DFT results

PBEsol on HSE06 geometries gives a substitutional Ga impurity at the Mg site neighboring a substitutional Na impurity at the Mg site in cubic magnesium oxide in Fm-3m (charge -1, spin 1/2, about C2v symmetry, nucleus: Na with 6 O at 2.21 to 2.23 Å, part of the defect, 2.89 Å from the atom with the most spin) (remark: this charge is never the stable one; the isotropic part lacks core polarization) a ²³Na Fermi contact term of 4.71 MHz and a ²³Na dipolar hyperfine coupling T (A∥ = a_iso + 2T) of 0.36 MHz.
PBEsol on HSE06 geometries predicts that a substitutional Sn impurity at the Si site neighboring Na in an interstitial position in alpha-quartz silica (charge 0, spin 1/2, about C1 symmetry, nucleus: Na with 6 O at 2.19 to 2.42 Å, part of the defect, 2.89 Å from the atom with the most spin) (remark: the isotropic part lacks core polarization) has a ²³Na Fermi contact term of 2.28 MHz and a ²³Na dipolar hyperfine coupling T (A∥ = a_iso + 2T) of 0.36 MHz.